Simulation summary

Cd2 Pb2 S3 Te1 [Pm] / optB88-vdW / effective mass of electrons: 0.25 m_0
Au2 Bi1 Cl6 Li1 [R$\bar{3}$] / HLE16 / effective mass of electrons: 1.01 m_0
Mg6 S3 Se2 Te1 [P1] / PBEsol / effective mass of electrons: 0.21 m_0
chalcopyrite ZnSiN$_{2}$ / PBEsol / effective mass of electrons: 0.35 m_0
K1 Na1 S2 Zn1 [P3m1] / PBEsol (remark: doubtful: the gap is so narrow that the bands may be inverted) / effective mass of electrons: 0.11 m_0
ZnC$_{4}$H$_{4}$Se$_{2}$S$_{2}$ [C2] / PBEsol (remark: doubtful) / effective mass of electrons: 1.61 m_0
Cl6 Cu3 K2 Rb1 [C2/m] / PBEsol / effective mass of electrons: 0.62 m_0
Pd3 Rb2 Se4 [Fmmm] / PBEsol / effective mass of electrons: 0.66 m_0
Al1 As1 Ca3 O3 [P6$_{3}$/mmc] / r²SCAN+D4 / effective mass of electrons: 0.21 m_0
LuSc2Ga2N5 [R-3m] / r2SCAN / effective mass of electrons: 0.45 m_0
Be1 S4 Zn3 [P3m1] / r2SCAN / effective mass of electrons: 0.23 m_0
Be2 Ge1 P4 Sn1 [I$\bar{4}$] / EV93 / effective mass of electrons: 0.38 m_0
F1 O1 Sr1 [C2/m] / r2SCAN / effective mass of electrons: 1.06 m_0
Al1 Li1 Se4 Si1 [I$\bar{4}$] / PBEsol / effective mass of electrons: 0.66 m_0
Hf1 Mg1 O6 Sc2 [R$\bar{3}$] / r2SCAN (remark: doubtful) / effective mass of electrons: 3.00 m_0
CaSrICl3 [R3m] / revTPSS (remark: doubtful: it relaxed to a cell whose proportions differ from the given one's by over 8%) / effective mass of electrons: 1.00 m_0
Bi1 Cd1 Cl6 In1 [P312] / r²SCAN+SOC / effective mass of electrons: 1.36 m_0
Cl5 F1 Sr1 Zn2 [Cm] / AM05 / effective mass of electrons: 0.65 m_0
YGa2AlN4 [I-4] / LDA / effective mass of electrons: 0.25 m_0
Bi2S2Se [Pnnm] / r2SCAN / effective mass of electrons: 0.18 m_0
As1 Lu1 O6 Sr2 [C2/m] / MS0 / effective mass of electrons: 0.40 m_0
Be2Zn2TeS3 [Cm] / PBEsol (remark: doubtful) / effective mass of electrons: 0.26 m_0
Al1 Rb1 S2 [Ama2] / LDA / effective mass of electrons: 0.35 m_0
Cs3KS2 [P-4m2] / PBEsol / effective mass of electrons: 0.35 m_0
Li4 N2 Zn1 [R$\bar{3}$m] / vdW-DF2 / effective mass of electrons: 0.71 m_0
Mg1 Pb1 Se2 [P$\bar{3}$m1] / N12-SX / effective mass of electrons: 0.26 m_0
Cu2POF5 [Imm2] / PBEsol / effective mass of electrons: 0.67 m_0
NaK2I3 [I4/mmm] / HSE06 / effective mass of electrons: 0.32 m_0
Ca1 O3 [Aea2] / PBEsol / effective mass of electrons: 1.41 m_0
Br3 Ca1 Cl3 Sb1 Tl1 [P1] / PBEsol (remark: doubtful) / effective mass of electrons: 1.06 m_0
Hg4 S1 Se3 [Pm] / HISS / effective mass of electrons: 0.03 m_0
Mg3 Se2 Te3 Zn2 [Imm2] / rev-vdW-DF2+U / effective mass of electrons: 0.15 m_0